r2SCAN+rVV10 on rescaled PBEsol geometries run on tungsten (W) (Im-3m, cubic), ledge along [0-11] characteristic of vicinal planes tilted towards (100) from the (211) face, vicinal model: unreconstructed (833), single-height steps, terrace width = 10.0 Å (remark: this method missed its lab check; depends on the convention for the terraces' area, here their perpendicular projection) finished: step energy per repeat unit along the edge = 717 meV, step energy per unit length = 160.0 meV/Å
r2SCAN+rVV10 on rescaled PBEsol geometries run on nickel disilicide (NiSi2), open [11-2] step on the (111) surface, fluorite structure, unreconstructed, full Si-Ni-Si trilayer termination, stoichiometric single-layer step on vicinal (375), terrace width 9.5 Å, second most stable edge in PBEsol at midpoint chemical potentials, lowest-coordinated edge atom 5-fold Si (remark: this method missed its lab check) finished: step energy per repeat unit along the edge = 1170 meV, step energy per unit length = 177.7 meV/Å
r2SCAN+rVV10 on rescaled PBEsol geometries run on titanium nitride (TiN) (Fm-3m, cubic), square-microfaceted, densely packed step (type A) on the (111) surface, terminated by Ti atoms,, (112) vicinal model, 6.9 Å terrace width, non-reconstructed one-layer step, energetically preferred edge termination in PBEsol halfway between the chemical potential limits, 3-coordinate N as its lowest-coordinated atom, nitrogen surplus of 1.3 atoms per edge repeat referenced to crystal and terraces (remark: this method missed its lab check; a single point with large forces left, so relaxing it would change the energy; run without spin, though a magnetic state lies lower; the unreconstructed terrace may be unstable against steps) finished: step energy per repeat unit at the midpoint of the pure-element chemical potential limits = -1041 meV, formation energy per unit length of step edge (chemical potentials centered between the pure-element bounds) = -347.7 meV/Å, step formation energy per period in the Ti-rich limit (μ_Ti of pure Ti) = 1686 meV, step formation energy per period in the N-rich limit (μ_N of pure N) = -3768 meV
PBEsol run on nickel (Ni) (Fm-3m, cubic), close-packed A-step edge (square microfacet) on the (111) face, vicinal model: unreconstructed (557), single-height steps, terrace width = 12.0 Å (remark: the same calculation in r2SCAN+rVV10 missed its lab check) finished: step energy per repeat unit along the edge = 443 meV, step energy per unit length = 180.9 meV/Å
RPBE on rescaled PBEsol geometries run on titanium (Ti) (P6_3/mmc, hexagonal), open [1-100] step on the (0001) surface, unreconstructed monolayer-high steps modeled by a (11-27) vicinal slab with 5.1 Å terraces, mean value for the two steps that alternate (remark: the same calculation in r2SCAN+rVV10 missed its lab check) finished: step energy per repeat unit along the edge = 494 meV, step energy per unit length = 96.2 meV/Å
r2SCAN+rVV10 on rescaled PBEsol geometries run on platinum (Pt) (Fm-3m, cubic), surface step with line direction [011] on the (100) plane, vicinal model: unreconstructed (5 -1 1), single-height steps, terrace width = 6.9 Å (remark: this method missed its lab check; not converged with the slab's thickness or the k-mesh) finished: step energy per repeat unit along the edge = 48 meV, step energy per unit length = 17.3 meV/Å
LDA on rescaled PBEsol geometries run on Rh (Fm-3m), step along [001] on the (110) surface, unreconstructed, one layer high, from the vicinal (320) surface with terraces 6.7 Å wide (remark: the same calculation in r2SCAN+rVV10 missed its lab check) finished: step energy per repeat unit along the edge = 303 meV, step energy per unit length = 80.8 meV/Å